First-principles data

compound & space group & system & experiment & theory & remark & result \\
\hline
α-cristobalite SiO2 & P41212 & - & SiO2 (hexagonal, P3121): band gap = 8.9 eV (direct) & DD-RSH-CAM & - & theoretical band gap 10.7 eV \\
C3H9ClSi & P21/m & - & - & CAM-B3LYP & - & theoretical smallest direct gap 10.22 eV \\
CoPtNiSi3 & Pmm2 & uniaxial strain ∥ [100]: -3.6%, transverse dimensions constant & - & PET-OMat-S (machine-learned potential) & doubtful: it relaxed to a cell whose proportions differ from the given one's by over 8% & energy relative to the unstrained cell 8.698 meV/atom; uniaxial stress, positive in tension -5.642 GPa \\
C18H10F2N2O4 & P-1 & P = 2 GPa & - & r²SCAN+D3(BJ) & - & lattice constant a 3.809 Å; lattice constant b 8.102 Å; lattice constant c 10.90 Å; density 1.827 g/cm³; mean distance to the nearest neighbour 1.172 Å; change in volume -8.926 % \\
Cs2NaMnH6 & P-3m1 & - & - & MACE-MPA-0 (machine-learned potential) & - & energy of formation -0.2 eV per atom \\
MgLa2SiO6 & R-3 & - & - & GAM & - & hole mass (harmonic mean over directions) 1.790 m_e; shear modulus (Hill average) 55.61 GPa; Young's modulus (Hill average) 148.7 GPa; elastic constant C11 236.8 GPa; elastic constant C12 136.3 GPa; elastic constant C13 77.92 GPa \\
Ba3C & Cmme & - & - & DFT-PBEsol & without LO-TO splitting & top optical phonon 372 cm⁻¹ \\
FrAgSnCl2F4 & C2 & biaxially strained by -0.8% in the (001) plane & - & DFT-r2SCAN & - & mean electron mass 0.61 electron masses \\
Zn3P2O8 & P-1 & uniaxially strained by -2.25% along [010] & - & B3PW91 & - & theoretical band gap 5.6 eV \\
In2Si2S5O & Cm & - & - & DFT-r2SCAN & - & hole mass (harmonic mean over directions) 0.736 m_e \\
orthorhombic CuGeO3 & Pmma & shear strain of +3% between the [001] and [100] directions & - & HSE06+D3(BJ) & - & net moment 0.2 μB per atom \\
L12-ordered CoPt3 & - & - & - & DFT-HSE06 & - & energy of formation -0.4 eV per atom \\
NiAlAsSe & R3m & - & - & BEEF-vdW & - & density of states within about 0.2 eV of the Fermi level 0.831 states/eV per atom; mean Fermi velocity 3.582 10⁵ m/s \\
LiAg2MoO3F3 & R3 & - & - & DFT (LDA) & doubtful: it includes the strain energy of another functional's geometry & energy of formation -1.9 eV per atom \\
CH7P7S4 & Pc & - & - & HSE06+D3(BJ) & - & mean electron mass 1.87 electron masses \\
Ce2PdRh5B2 & I4/mmm & - & - & DFT-PBEsol & - & energy of formation -0.7 eV per atom \\